At the DFT-r2SCAN level, fcc Cu(111) with one substitutional Si atom per cell in its top layer (89 Å² surface cell) shows an average Cu–Si bond length between deposited atoms and the substrate of 2.51 Å.